DFT results

Task: estimate the rev-vdW-DF2 result for one N atom filling a single Ta vacancy 0.8 Å beneath the Si-terminated (10-12) facet of TaSi2 (off-site relaxation of N) (remark: a host atom moved far off its site; metastable, as a structure with a displaced host atom lies lower).
Answer: N height above the topmost atoms of the clean surface -1.32 Å, off-centre displacement of the nitrogen atom 1.55 Å, distance from the nitrogen atom to its nearest silicon neighbor 1.79 Å, distance from the nitrogen atom to its nearest tantalum neighbor 1.98 Å, atoms-in-molecules (AIM) charge of nitrogen -1.88 e and maximum host-atom displacement 1.41 Å

Q: What does rev-vdW-DF2 give for atomic N on the Rh(110) surface (1.6 N atoms/nm², most stable site)?
A: The N height above the topmost atoms of the clean surface is 1.23 Å, the distance from the nitrogen atom to its nearest rhodium neighbor is 1.80 Å and the atoms-in-molecules (AIM) charge of nitrogen is -0.59 e.